hybrid DFT (HSE06) gives GaScO3 (space group P6_3/mmc) a calculated VBM–CBM gap of 4.7 eV.
PET-OMat-S (machine-learned potential) gives a neutral missing vanadium atom in A15 IrV3 (32-atom cell, V-rich) an E_f of 3.1 eV.
SevenNet-0 (machine-learned potential) gives a neutral Sn vacancy (next to 5 S and 1 Se) in a sheet of TiSn3S7Se (36-atom cell, from the pure elements) an E_f of 2.9 eV.
DFT-PBEsol predicts that GeSi2N4 (010) (space group P2_1/m) (6.0 Å film) has a surface energy γ of 2.5 J m⁻².
HSE06@PBE predicts that the (100) surface of Te8Se (space group C2) (7.4 Å film) has a calculated VBM–CBM gap of 1.2 eV.
revPBE predicts that V substituting for Mo in K3Mo2O7I (space group P63/mmc) (1 in 4) (remark: doubtful: it includes the strain energy of another functional's geometry) has an energy of substitution of 0.5 eV.
DFT (LDA) predicts that NaCl-type yttrium monobismuthide (110) (13.2 Å film) has a density of states within about 0.2 eV of the Fermi energy of 0.275 states/eV per atom.
DFT-PBE gives a neutral missing S atom (site 1 of 3) in a sheet of Bi2Sb2SeS3Te2 (20-atom cell, from the pure elements) (remark: doubtful) an E_f of 1.2 eV.
PBE+D3(BJ) predicts that ZnLi2Ge (space group F-43m) has a calculated VBM–CBM gap of 0.0 eV.
SevenNet-l3i5 (machine-learned potential) gives a neutral Ag vacancy (6-fold site) in BaAg5 (space group P6/mmm) (36-atom cell, Ag-rich) an E_f of 0.4 eV.
DFT-PBEsol predicts that zinc orthogermanate (110) (space group I-42d) (10.1 Å film) has a VBM depth below vacuum of 7.8 eV.
WC predicts that neutral interstitial Mg in CdMgTe2 (space group P3m1) (36-atom cell, from the pure elements) has an E_f of 0.5 eV.
vdW-DF-cx gives NiCoHfSi2 (space group C2/m) a density of states within about 0.4 eV of the Fermi energy of 0.621 states/eV per atom.
DFT (LDA) predicts that a substitutional S impurity at the O site (site 3 of 6) in Zn4CdMgO6 (space group P3m1) (1 in 18) has a length of lattice vector a of 3.276 angstrom, a c of 16.07 angstrom, an average distance from the dopant site to its 4 nearest neighbors of 2.269 angstrom and a ΔV_atom/V_atom of 3.125 %.
PET-MAD-S 1.6 (machine-learned potential) predicts that ZnCd4S4Se (space group Cm) has a G_H of 18.04 GPa, a Hill Young's modulus E_H of 49.19 GPa, a highest Γ-point phonon frequency of the simulation cell of 306.0 cm⁻¹, an energy of mixing ΔE_mix (reference states: Cd5S4Se and Zn5S4Se, both in space group Imm2) of 8.924 meV per atom, a Poisson's ratio (Voigt–Reuss–Hill average) of 0.363 and a longitudinal wave velocity of the polycrystalline aggregate of 4.165 km s⁻¹.
PET-OMat-S+D3(BJ) (machine-learned potential) predicts that a 2D slab of Ga4TeSe2S (space group P2/m) (1 layer) has an energy of cleavage of 0.3 J m⁻².
PBEsol+D3 gives C substituting for N (site 6 of 6) in InAl5N6 (space group P3m1) (1 in 24) (remark: doubtful: it includes the strain energy of another functional's geometry) an energy of substitution of 3.9 eV.
DFT (r2SCAN) gives a 2D slab of SnHfSe4 (space group C2/m) (2 layers) a calculated minimum direct band gap of 1.225 eV.
PBE+D3(BJ) gives a sheet of AuBr (space group P42/ncm) (3 layers) (remark: doubtful) a hole effective mass m_h* harmonically averaged over directions of 0.509 m_0.
HSE06@PBE gives GaAlN2 (100) (space group Pca2_1) (13.7 Å film) a VBM depth below vacuum of 6.5 eV.
PBE+D3(BJ) predicts that wurtzite aluminum monophosphide (10-10) (13.3 Å film) (remark: doubtful: it includes the strain energy of another functional's geometry) has a surface energy γ of 1.1 J m⁻².
PET-OMat-S (machine-learned potential) predicts that Ga2InPSb2 (010) (space group Imm2) (8.6 Å film) has a surface energy γ of 0.5 J m⁻².
PBE+D3(BJ) gives Ga2In3 (space group I4/mmm) (remark: doubtful) a density of states within about 0.4 eV of the Fermi energy of 0.379 states/eV per atom.
PET-MAD-S 1.6 (machine-learned potential) gives Nb2Si3C5 (space group Imm2) a G_H of 88.88 GPa, a Hill Young's modulus E_H of 228.4 GPa and a Poisson's ratio (Voigt–Reuss–Hill average) of 0.285.
r2SCANh gives a substitutional Br impurity at the S site (next to 3 Ti) in SnTiS4 (space group P-3m1) (under -1.2% of biaxial strain in the (0001) plane, 1 in 16) a calculated maximum gap around the Fermi energy of 0.796 eV and a calculated electronic gap between occupied and empty levels of 0.000 eV.
DFT-PBEsol predicts that a substitutional N impurity at the Ge site in Si6C5Ge (space group R3) (1 in 4) has a calculated maximum gap around the Fermi energy of 1.377 eV and a calculated electronic gap between occupied and empty levels of 0.000 eV.
DFT-PBEsol predicts that a neutral missing Ti atom (site 2 of 2) in Ti2ZrHfO8 (space group P2) (24-atom cell) (remark: doubtful) has a total spin magnetic moment of the cell of 2.004 μB.
optB86b-vdW predicts that CsHClF (010) (space group Ima2) (10.3 Å film) has an EA of 1.9 eV.
r2SCAN+rVV10 gives neutral antisite In on the Al sublattice (site 1 of 2) in Al3InP4 (space group I-42m) (32-atom cell, from the pure elements) an E_f of 0.8 eV.
DFT-PBE gives TaAgS3 (110) (space group Cmcm) (6.6 Å film) a surface energy γ of 0.7 J m⁻².
PET-OMat-S+D3(BJ) (machine-learned potential) gives WHfO5 (space group Pmm2) a G_H of 47.77 GPa, a Hill Young's modulus E_H of 131.7 GPa and a Poisson's ratio (Voigt–Reuss–Hill average) of 0.379.
vdW-DF-C09 gives a 2D slab of hafnium(IV) telluride (space group P6_3mc) (3 layers) a density of states within about 0.2 eV of the Fermi energy of 0.278 states/eV per atom.